Computed values

second TS in the H<sub>3</sub>O⁺-mediated acidic hydrolysis of the In-As linkage of In(OH)<sub>2</sub>(H<sub>2</sub>O)-AsH<sub>2</sub>, an InAs cluster, in water, 2 further explicit waters, etchant at 1 mol/L, hydrolysis; at this point: In-As breaks by B3LYP-D4/C-PCM => In-As bond distance (bond to the leaving group) 3.564 Å, imaginary frequency magnitude 46 1/cm